First-principles data

According to LAK, Al2SnGeO6 (R3) has a directional harmonic mean hole mass ⟨1/mh*⟩⁻¹ of 1.676 m₀.

At the GGA-PBEsol level, delafossite InAgO2 (remark: doubtful: the gap is so narrow that the bands may be inverted) shows a directional harmonic mean hole mass ⟨1/mh*⟩⁻¹ of 0.809 m₀.

At the RPBE+D3 level, Zn3SeTe2 (P3m1) shows a directional harmonic mean hole mass ⟨1/mh*⟩⁻¹ of 0.209 m₀.

At the GGA-PBE level, Sn2TiHfO8 (Imm2) shows a directional harmonic mean hole mass ⟨1/mh*⟩⁻¹ of 1.842 m₀ and an energy of mixing ΔE_mix (reference states: HfTi3O8 and HfSn3O8, both in space group Immm) of 26.06 meV per atom.

At the GGA-PBEsol level, Th2SiGeO8 (I-4m2) shows a directional harmonic mean hole mass ⟨1/mh*⟩⁻¹ of 1.377 m₀, a shear modulus (VRH average) of 56.29 GPa, a polycrystalline Young's modulus (Hill) of 152.1 GPa, an ω_max(Γ) of the simulation cell of 875.2 1/cm, an energy of mixing ΔE_mix (reference states: ThGeO4 and ThSiO4, both in space group I41/amd) of 4.756 meV per atom and an isotropic Poisson ratio (VRH) of 0.351.

At the GGA-PBE level, GaAl2Tl3Zn3O12 (Cm) (remark: doubtful) shows a directional harmonic mean hole mass ⟨1/mh*⟩⁻¹ of 2.108 m₀.

According to rev-vdW-DF2, WMoSe4 (C2/m) has a directional harmonic mean hole mass ⟨1/mh*⟩⁻¹ of 0.969 m₀.

At the GGA-PBEsol level, SnTiCdZnO6 (R3) (remark: doubtful) shows a directional harmonic mean hole mass ⟨1/mh*⟩⁻¹ of 2.198 m₀.

At the GGA-PBEsol level, Zn6SeS2Te3 (P31m) shows a directional harmonic mean hole mass ⟨1/mh*⟩⁻¹ of 0.220 m₀, a shear modulus (VRH average) of 26.40 GPa, a polycrystalline Young's modulus (Hill) of 68.86 GPa, an ω_max(Γ) of the simulation cell of 301.3 1/cm and an energy of mixing ΔE_mix (reference states: Zn2SeTe and Zn2STe, both in space group P3m1) of -1.473 meV per atom.

According to r²SCAN+D3(BJ), a 2D sheet of GaS (P-6m2) (1 ML) has a directional harmonic mean hole mass ⟨1/mh*⟩⁻¹ of 3.359 m₀.

At the PBE+D3(BJ) level, TaVW2O11 (R3m) (remark: doubtful) shows a directional harmonic mean hole mass ⟨1/mh*⟩⁻¹ of 2.674 m₀.

At the WC level, a 2D sheet of MoW2S4Se2 shows a directional harmonic mean hole mass ⟨1/mh*⟩⁻¹ of 0.473 m₀.